First-principles data

At the RPBE on r2SCAN+rVV10 geometries level, an MFM capacitor at 0 V (ferroelectric: tetragonal P4mm KNbO3 (001), both electrodes: Rh (001)) (monodomain ferroelectric of 16 cation planes, NbO2 facing the bottom electrode and KO the top, fcc Rh epitaxially strained to it, atomically sharp interfaces, up-polarized after the down state reversed spontaneously) (remark: the same calculation in HSE06 missed its lab check; a band edge is near the Fermi level in r2SCAN+rVV10, so carriers may spill into the film) shows an electron Schottky barrier height with polarization pointing away from the interface of 0.12 eV, a Φn (P pointing toward the interface) of -0.01 eV, a p-type SBH (polarization away from the interface) of 1.53 eV and a p-type SBH (polarization into the interface) of 1.65 eV.
According to LAK on r2SCAN geometries, an O atom (bonded to 1 Ga and 2 Zn; 3.26 Å from the defect) at an O vacancy (charge 0; the missing O was bonded to 2 In and 1 Zn; nearest metals In at 1.8 Å, Zn at 2.0 Å, In at 2.1 Å, In at 3.5 Å and Ga at 3.5 Å) in amorphous InGaZnO_x (In/Ga/Zn molar ratio 4/2/3) (remark: such values missed their lab check; a learned potential made the glass) has a ¹⁷O NMR quadrupolar coupling parameter C_Q of 3.99 MHz.
According to r2SCAN-D4/SMD//B3LYP-D4, the Zr-O bond-breaking step in wet etching of ZrO2 (modeled by the Zr(OH)3-OZr(OH)3 cluster) by liquid water (1 additional explicit water molecule(s), neat water, hydrolysis pathway) (remark: this method missed its lab check; the change with temperature is unreliable; the metal has fewer neighbors than in many solids, so may react far more easily than its film; the metal may hold too few waters; ωB97M-V's barriers on metals are below measured ones; forms with a further bridge, which can be much lower, were left out) has a per-bond log10 TST rate (rate in s⁻¹) in water alone at T = 80 °C of 5.5 and a per-bond log10 TST rate (rate in s⁻¹) in water alone at T = 160 °C of 6.9.
According to LC-ωPBE, a Si dangling bond (backed by three Si, a centre of the Pb family) near the interface of SiO2 on Si(110) (0.9 Å into the Si from interface 1, total charge 0, reaction: Si• + H2S → Si-SH + H) (remark: one path at one site in one model; the bonds that change differ from those named; the released atom ends up bonded, not free; not checked against measurements) has a transition-state energy, ETS, with the bare neutral dangling bond and H2S in the gas phase as the energy zero of 1.52 eV.
According to PBE0-D3(BJ) on r2SCAN+rVV10 geometries, the reaction Si-H + H2S → Si-SH + H2 of one molecule with one Si-H bond in hydrogenated a-SiC containing 42 atom % H (Si40C44H60 supercell) (one representative 1.49 Å bond, attacked Si coordinated by 2 H and 2 C, leaving H by 1 Si) (remark: the same calculation in r2SCAN+rVV10 missed its lab check on reaction energies; the glass is a bond-switching model) has a reaction energy (relative to the gas-phase molecule and pristine glass, by-product in the gas phase, negative if exothermic) of 0.08 eV.
According to transition-state theory with Eckart tunneling on ωB97M-V//ωB97X-D3(BJ), the gas-phase reaction SiH2I2 + (CH3)3CNH2 → SiHI2NHC(CH3)3 + H2 (remark: this method missed its lab check on rates) has a log₁₀ reaction probability per collision (100 °C, high-pressure limit) of -24.1, a log₁₀ reaction probability per collision (200 °C, high-pressure limit) of -20.7, a log₁₀ reaction probability per collision (300 °C, high-pressure limit) of -18.3 and a log₁₀ reaction probability per collision (400 °C, high-pressure limit) of -16.5.
At the DD-PBE0 on HSE06 geometries level, C_O-Si_Al in alpha-aluminum oxide (charge 0, spin 1/2, about C1 symmetry, nucleus: Al with 5 O at 1.87 to 2.05 Å and 1 C at 2.04 Å, 2.04 Å from the atom with the most spin) (remark: the isotropic part lacks core polarization) shows a ²⁷Al isotropic hyperfine coupling constant of 66.7 MHz and an axial part b of the aluminum-27 hyperfine interaction (A∥ = A_iso + 2b) of 7.41 MHz.
According to r2SCAN molecular dynamics, one impact of a neutral 25 eV He atom on rearranged amorphous Si3N4 with F and NH (normal incidence, aim point 0.1 Å from the highest-lying Si, line–atom distances 0.69 Å (F, 0.6 Å above top) and 0.10 Å (Si, 0.8 Å below top), 0 K slab, depth = distance below the highest host atom, negative when above) (remark: one trajectory, not a mean; a learned potential made the glass) has an E_kin,slab(t = 96.2 fs) of 6.62 eV and an E_kin,slab(t = 217 fs) of 4.28 eV.